Computed values

At the HSE06 level, PbNb₂ (I4/mmm, #139) shows an elastic constant C13 of 106.7 GPa, an elastic constant C33 of 252.9 GPa, an elastic constant C44 of 89.14 GPa, a Poisson's ratio (Voigt–Reuss–Hill average) of 0.277, a longitudinal wave speed c_L in a polycrystal of 4.906 km/s and a speed of sound (shear waves, polycrystal) of 2.725 km/s.

According to PBEsol, Ca₂SrP₂ (P-3m1, #164) has an elastic constant C13 of 31.48 GPa, an elastic constant C33 of 49.02 GPa, an elastic constant C44 of 35.76 GPa, a Poisson's ratio (Voigt–Reuss–Hill average) of 0.269, a longitudinal wave speed c_L in a polycrystal of 5.231 km/s and a speed of sound (shear waves, polycrystal) of 2.941 km/s.

According to PBEsol, ZnReNb₂ (P4/mmm, #123) has an elastic constant C13 of 183.2 GPa, an elastic constant C33 of 210.7 GPa, an elastic constant C44 of 101.7 GPa, a Poisson's ratio (Voigt–Reuss–Hill average) of 0.345, a longitudinal wave speed c_L in a polycrystal of 5.118 km/s and a speed of sound (shear waves, polycrystal) of 2.487 km/s.

At the optPBE-vdW level, Zn₅MgS₄Se₂ (P3m1, #156) shows an elastic constant C13 of 35.39 GPa, an elastic constant C33 of 119.3 GPa, an elastic constant C44 of 22.11 GPa, a Poisson's ratio (Voigt–Reuss–Hill average) of 0.308, a longitudinal wave speed c_L in a polycrystal of 4.926 km/s and a speed of sound (shear waves, polycrystal) of 2.595 km/s.